## MgCaZn3O5 (space group Imm2)
HISS results
computed VBM–CBM gap: 4.0 eV

## Cr7Ge (space group Pm-3)
DFT-PBEsol results
volumetric mass density: 7.883 g/cc
nearest-neighbor distance averaged over all atoms: 2.309 Å
lattice constant a: 4.514 Å
average distance from the Cr site to its first coordination shell: 2.610 Å

## IrNi4Zn5 (space group P4/mmm)
MACE-MPA-0 (machine-learned potential) results
C44: 101.2 GPa
polycrystalline Poisson's ratio ν (Hill average): 0.341

## Tl₃NbO₄ (space group Imm2)
optB88-vdW results
electron effective mass: 0.74 m₀

## LiScPtSi (space group F-43m), +2% biaxial strain in the (001) plane
DFT-r2SCAN results
E(ε) − E(0): 6.261 meV per atom
average in-plane normal stress (+ tensile, − compressive): 3.531 GPa

## Na₃TaSe₄ (space group I-42m)
r2SCAN+D3(BJ)-ATM results
remark: doubtful
directionally averaged hole effective mass (harmonic mean): 1.745 m₀

## In₄NP₂As (space group R3m), at 2 GPa
DFT-r2SCAN results
remark: without LO-TO splitting
top zone-centre optical mode: 512 cm^-1

## Sr₂TeBr₂ (space group R-3m), +1.5% uniaxial strain along [0001]
MACE-MPA-0+D3(BJ) (machine-learned potential) results
E(ε) − E(0): 0.198 meV per atom
tension-positive uniaxial stress: 0.110 GPa

## H₃F₂ (space group P1), at 6 GPa
rVV10 results
remark: without LO-TO splitting
top zone-centre optical mode: 4398 cm^-1

## K₂VBr₃F (space group Immm)
optB88-vdW results
remark: not the ground state
net spin moment: 0.4 μB per atom

## Au₂P₂Se₃O (space group Cm)
rVV10 results
incompressibility: 35 GPa

## InPt2Te3 (space group P-3m1)
DFT-r2SCAN results
intrinsic resistivity at 300 K: 21 μΩ-cm

## Ti₃As₄ (space group I-43d)
SG4 results
heat of formation: -0.7 eV atom⁻¹

## V₂Ru (space group I4/mmm)
DFT-r2SCAN results
incompressibility: 253 GPa

## MgZrIrMn (space group F-43m)
DFT-HSE06 results
heat of formation: -0.5 eV atom⁻¹

## Ta₅Pd (space group Cmmm)
MACE-MPA-0 (machine-learned potential) results
incompressibility: 209 GPa

## Na2AgF3 (space group Immm)
DFT-PBEsol results
atomic volume: 13 Å³ per atom

## MgO (space group F-43m), on the lattice of ZnO
DFT-HSE06 results
computed VBM–CBM gap: 5.3 eV
measured: unstrained MgO (rock-salt, Fm-3m): band gap 7.8 eV (approximate)

## Ag2ZnSnTe4 (space group I-4)
PET-OMat-S (machine-learned potential) results
lowest zone-center optical phonon frequency (negative if imaginary): 29.34 cm^-1

## LaCo₂Ge₂ (space group I4/mmm)
DFT-HSE06 results
atomic volume: 17 Å³ per atom

## Ta₂O₅ (space group Cmmm)
DD-r2SCANH results
computed VBM–CBM gap: 4.4 eV
measured: Ta2O5 (phase not stated): band gap 4.2 eV (300 K)

## CdS (space group I4/m)
CAM-B3LYP results
computed smallest direct gap: 4.835 eV
measured: CdS (P63mc): band gap 2.41 eV

## ordered Ga₀.₆Al₀.₄P₀.₈Sb₀.₂ (space group R3m)
DFT-r2SCAN results
heat of formation: -0.5 eV atom⁻¹

## Mo₂AuC (space group P6₃/mmc), on the lattice of Nb2AuC
PBEsol+DMFT results
computed VBM–CBM gap: 0.0 eV